RPBE predicts that Zn diffusion along the coincidence interface of Cu(111) with N-terminated TiN(111) (matched at 4:3 surface cells, rotated by 30°, TiN strained by -2.4% and -2.4%) (remark: the same calculation in r2SCAN missed its lab check; an idealized interface) has an E$_{m}$ of the substitutional Zn–Cu vacancy pair along [$\bar{1}$01] of 0.34 eV and an E$_{m}$ of the substitutional Zn–Cu vacancy pair along [1$\bar{2}$1] of 0.34 eV.